{"formula": "wurtzite GaN", "sg": "P63mc", "case": "Li on Ga's site next to Sn on Ga's site, charge 0, spin 1/2, about C1 symmetry, nucleus: Ga with 4 N at 1.94 to 1.95 Å, 3.51 Å from the atom with the most spin", "xc": "HSE06 hybrid DFT", "remark": "the isotropic part lacks core polarization", "gallium-69 contact hyperfine constant [MHz]": -10.3, "dipolar hyperfine coupling T(⁶⁹Ga) (A∥ = A_iso + 2T) [MHz]": 0.47}
{"formula": "fluorinated m-ZrO2(-111) with 18.0 F/nm²", "case": "reaction ZrH* + F* + H2(g) → ZrH2* + HF(g) at a top Zr atom (originally bonded to 6 F; already out on the surface, 6.4 Å from its lattice site), 1.33 nm² cell of a rebuilt version of the surface", "xc": "r2SCAN+rVV10", "remark": "not checked against measurements; includes a rearrangement of the surface; the surface has many rebuilt forms, and lower ones may exist; the surface is metastable, as it has a lower form", "ΔE of ligand uptake [eV]": 1.93}
{"formula": "Ga-Zn-O in the amorphous phase (Ga:Zn at. ratio 1:1)", "case": "O atom (bonded to 1 Ga and 3 Zn; to 1 Ga and 2 Zn without the defect; 2.63 Å from the defect) at interstitial H (charge -1; as a hydroxyl; nearest metals Zn at 2.2 Å, Zn at 2.3 Å, Ga at 2.4 Å, Ga at 2.5 Å and Zn at 2.6 Å)", "xc": "r2SCAN meta-GGA", "remark": "not checked against measurements; a learned potential made the glass; metals trap two of the electrons; includes a lasting rearrangement of the glass; without the cell's charged background, about 0.2 eV higher per unit of positive charge; with the core hole its sign may differ", "initial-state contribution to the O 1s binding energy shift from the average over O atoms in the defect-free film [eV]": -0.42, "initial-state O 1s core-level binding energy shift relative to the same atom in the defect-free structure [eV]": -0.34}
{"formula": "Ga-Zn-O in the amorphous phase (Ga:Zn at. ratio 1:2)", "case": "O atom (bonded to 1 Ga and 3 Zn; to 1 Ga and 2 Zn without the defect; 3.55 Å from the defect) at an O vacancy (charge +2; the missing O was bonded to 1 Ga and 2 Zn; nearest metals Zn at 1.9 Å, Ga at 2.2 Å, Zn at 2.6 Å, Ga at 3.2 Å and Ga at 3.9 Å)", "xc": "r2SCAN meta-GGA", "remark": "not checked against measurements; a learned potential made the glass; includes a lasting rearrangement of the glass; without the cell's charged background, about 0.2 eV higher per unit of positive charge; with the core hole its sign may differ", "initial-state contribution to the O 1s binding energy shift from the average over O atoms in the defect-free film [eV]": -0.02, "initial-state O 1s core-level binding energy shift relative to the same atom in the defect-free structure [eV]": 0.21}
{"formula": "Ge-H cleavage, GeH2(GeH3)-H cluster for Ge, HF2⁻ with NH4⁺, aqueous", "case": "adduct-free direct pathway, 1 M etchant as a preformed complex, 3 added explicit waters", "xc": "ωB97M-V/C-PCM//B3LYP-D4", "remark": "this method missed its lab check; the change with temperature is unreliable; ωB97M-V's barriers for Ge and SiGe are far above those from measured etch rates", "log10 k (Eyring, per bond, k in s⁻¹, 80 °C, 1 M preassociated etchant)": -8.5}
{"formula": "complex of Nb(CH2)(CH3)2Cl2 with NH3 produced in the gas-phase abstraction reaction between Nb(CH3)3Cl2 and NH2", "case": "total electron spin 1/2", "xc": "PW6B95-D3(BJ)//ωB97X-D3(BJ)", "remark": "not checked against measurements", "ΔH_298 with respect to the isolated reactants [kJ/mol]": -81.3}
{"formula": "α-cristobalite SiO2(101) surface with 4.9 single silanol groups per nm²", "case": "gain peak (mostly the symmetric C-H stretch of CH3 bonded to N) in the infrared difference spectrum (after less before, reacting groups only, field normal to the surface, 20 cm-1 line width) of the step Hf-O-H* + Hf(NMe2)4 → Hf-O-Hf(NMe2)3* + HNMe2 (earlier: HfCl4 binds at O-H and loses Cl as HCl, then H2O replaces the grafted group's Cl with OH, releasing HCl (three times)), simulation cell of 1.6 nm²", "xc": "r2SCAN+rVV10", "remark": "not checked against measurements; the product may have lower forms", "increase in infrared intensity per cell (equivalent single line of the same height) [km/mol]": 170}
{"formula": "Pb2ZrTiO6", "sg": "R3m", "case": "interstitial Ag", "xc": "HSE06 hybrid DFT", "remark": "a lower state may be missing; less sure for a partly filled d or f shell; the host's gap is unsure; this method missed its lab check", "(3+/2+) defect level above the top of the valence band [eV]": 0.78, "(3+/2+) defect level below the bottom of the conduction band [eV]": 3.14, "(2+/+) defect level above the top of the valence band [eV]": 1.03, "(2+/+) defect level below the bottom of the conduction band [eV]": 2.88, "(+/-) defect level above the top of the valence band [eV]": 3.23, "(+/-) defect level below the bottom of the conduction band [eV]": 0.69}
{"formula": "amorphous GeSe2", "case": "one Xe atom, at one cell's bottleneck, in a ring of 10 Ge and 10 Se atoms, centred 2.48 Å from the nearest atom of the undisturbed glass, closest contact Xe to Se 3.20 Å", "xc": "r2SCAN on r2SCAN+rVV10 geometries", "remark": "not checked against measurements; a learned potential made the glass; the top is approximate, as no saddle converged", "energy barrier for permeation from the gas phase to the highest saddle point on the most favourable path through the glass [eV]": 1.25, "percolation barrier for diffusion through the glass, measured from the deepest site [eV]": 1.07}
{"formula": "reaction Hf(cyclo[CCHCHCHCH])(NH)* → Hf(NH)* + cyclo[CCHCHCHCH]* on Hf/N-terminated HfN(100)", "xc": "optB88-vdW//rev-vdW-DF2", "remark": "the same calculation in rev-vdW-DF2 missed its lab check; a much lower path may exist; DFT didn't follow the whole path; the saddle is mainly another motion than the bond's breaking", "forward activation barrier from the adsorbed reactant [eV]": 2.13}
{"formula": "N adsorbed on clean Nb(110), coverage 19.6 nm⁻²", "case": "reaction NH3(g) → N(surface) + 3/2 H2(g), cell area 0.92 nm²", "xc": "r2SCAN+rVV10", "remark": "this method missed its lab check", "coverage-averaged reaction energy, 0 → this coverage [eV]": -1.70}
{"formula": "amorphous In-Ga-Zn oxide (In:Ga:Zn = 5:1:3)", "case": "In atom (bonded to 5 O; to 6 O without the defect; 2.17 Å from the defect) at an O vacancy (charge 0; the missing O was bonded to 3 In and 1 Zn; nearest metals Zn at 1.7 Å, In at 2.0 Å, In at 2.2 Å, In at 2.8 Å and Zn at 3.0 Å)", "xc": "r2SCAN meta-GGA", "remark": "such values missed their lab check, which had only other elements; a learned potential made the glass; it may ionize in a larger cell", "¹¹⁵In NMR quadrupolar coupling parameter C_Q [MHz]": 139, "asymmetry parameter of the nuclear quadrupole interaction": 0.55}
{"formula": "gas-phase abstraction TS for Ga(C2H5)3 + O → Ga(CH3CH)(C2H5)2 + OH", "case": "triplet pathway", "xc": "ωB97X-D3(BJ)", "breaking C–H bond length [angstrom]": 1.29, "MBO(C–H) for the breaking bond": 0.54, "O···H separation in the nascent bond [angstrom]": 1.22, "forming-bond O-H Mayer BO": 0.43}
{"formula": "MoSi2", "sg": "#180", "case": "C40-type structure, tensile axis [10-10], uniaxial stress state", "xc": "r2SCAN meta-GGA", "remark": "treated as a metal, though r2SCAN gives it a small gap", "strain energy at 1% tensile strain [meV atom⁻¹]": 1.6, "strain energy at 2.5% tensile strain [meV atom⁻¹]": 9.6, "strain energy at 5% tensile strain [meV atom⁻¹]": 35.0, "strain energy at 7.5% tensile strain [meV atom⁻¹]": 71.9, "strain energy at 10% tensile strain [meV atom⁻¹]": 116.7, "strain energy at 12.5% tensile strain [meV atom⁻¹]": 166.2}
{"formula": "α-SnO", "sg": "#129", "case": "phosphorus incorporated on the oxygen sublattice (P_{O})", "xc": "DD-RSH-CAM + a hydrogenic model with r2SCAN's band mass", "remark": "an unsure finite-size correction; the host's gap may be too wide; this method missed its lab check", "(0/-) defect level below the bottom of the conduction band [eV]": 0.45}
{"formula": "bixbyite In2O3", "sg": "Ia-3", "case": "P on O's site, charge +3, P relaxed off the site, like an interstitial beside a vacancy, no free-carrier scattering", "xc": "PBEsol (partly with r2SCAN force constants) + T-matrix and Boltzmann transport", "remark": "the same calculation in r2SCAN missed its lab check on dopants that give free carriers; the defect's scattering is probably a little low; rough, as it's largely extrapolated to long waves", "300 K lattice thermal conductivity at a defect density of 1E21 cm-3 [W/m·K]": 2.96}
{"formula": "HF attack on the Si–H bond of SiF3-H in aqueous solution, with H3O⁺ present", "case": "3 additional explicit water molecules, 1 M preassociated etchant, alternative associative pathway, not the lowest path found", "xc": "LC-ωPBE-D3(BJ)/SMD//B3LYP-D4", "remark": "this method missed its lab check", "free energy of activation ΔG_act (25 °C, max. rise from reactants or any prior minimum) [kJ/mol]": 79.9}
{"formula": "amorphous multicomponent oxide with In, Ga and Zn cations in a mole ratio of 3:1:1", "case": "O atom (bonded to 2 In and 1 Ga; 3.73 Å from the defect) at an O vacancy (charge +2; the missing O was bonded to 2 In and 1 Ga; nearest metals Ga at 1.7 Å, In at 2.1 Å, In at 2.3 Å, In at 3.2 Å and Ga at 3.3 Å)", "xc": "r2SCAN meta-GGA", "remark": "such values missed their lab check; a learned potential made the glass", "C_Q(¹⁷O) [MHz]": 5.78, "asymmetry parameter of the nuclear quadrupole interaction": 0.61}
{"formula": "aqueous Ti(OH)3-OTi(OH)3 + HF2⁻ reaction (Ti–O cleavage, TiO2 cluster model)", "case": "2 additional explicit waters, etchant concentration 1 mol/L, via initial coordination of the entering group to the metal", "xc": "r2SCAN-D4/SMD//B3LYP-D4", "remark": "this method missed its lab check; includes the metal's uptake of water; the metal may hold too few waters; forms with a further bridge, which can be much lower, were left out", "Gibbs free energy of the product complex relative to the separated reactants at 25 °C [kJ/mol]": -30.9}
{"formula": "zincblende GaAs", "sg": "#216", "case": "vacancy–beryllium complex (Va_{As}–Be_{Ga}), charge -1, spin 1/2, about Cs symmetry, nucleus: As with 4 Ga at 2.45 to 2.49 Å, 2.49 Å from the atom with the most spin", "xc": "DD-PBE0 on HSE06 geometries", "remark": "this charge is never the stable one", "eQV_zz/h at the ⁷⁵As nucleus [MHz]": 24.0, "spin density integrated over the atom's Voronoi cell [electrons]": 0.056}
{"formula": "o-HfO2", "sg": "#29", "case": "tantalum incorporated on the hafnium sublattice (Ta_{Hf}), charge -1, spin 1, about C1 symmetry, nucleus: Hf with 7 O at 2.05 to 2.23 Å, 3.42 Å from the atom with the most spin, mean of 2 alike", "xc": "PBEsol on HSE06 geometries", "remark": "the electron may be partly the host's own", "spin density integrated over the atom's Voronoi cell [electrons]": 0.022}
{"formula": "O vacancy near the interface of m-HfO2(001) on a-SiO2", "case": "0.6 Å into the amorphous SiO2 from interface 2, total charge +1, reaction: H in the O vacancy → the vacancy + H on a nearby anion", "xc": "HISS", "remark": "one path at one site in one model; not checked against measurements", "activation barrier in the forward direction [eV]": 2.81}
{"formula": "In-Zn-O in the amorphous phase (In:Zn at. ratio 5:1)", "case": "O atom (neighbours In at 2.12 Å (which has 6 O), In at 2.19 Å (5 O), In at 2.23 Å (6 O), In at 2.23 Å (5 O); 2.9 Å from the defect) at an O vacancy holding one H (charge +1; as H on metal; the missing O was bonded to 3 In; nearest metals In at 2.0 Å, In at 2.0 Å, In at 2.2 Å, Zn at 3.3 Å and In at 3.6 Å)", "xc": "r2SCAN ΔSCF", "remark": "not checked against measurements; a learned potential made the glass; without the cell's charged background, about 0.2 eV higher per unit of positive charge", "O 1s core-level binding energy shift relative to the O average in the defect-free film [eV]": 0.23}
{"formula": "4H-SiC", "sg": "#186", "case": "silicon–aluminum complex (Si_{C}–Al_{Si}), 4H polytype, charge 0, spin 1/2, on the quasi-cubic site of C and the quasi-cubic site of Si, about C3v symmetry, nucleus: C with 3 Si at 1.85 to 1.87 Å and 1 Al at 1.93 Å, 3.14 Å from the atom with the most spin, mean of 3 alike", "xc": "r2SCAN on HSE06 geometries", "remark": "in a test radical the isotropic part was over 25% off the all-electron value", "¹³C Fermi contact term a [MHz]": 26.3, "dipolar ¹³C hyperfine coupling constant T (A∥ = a_iso + 2T) [MHz]": 6.44}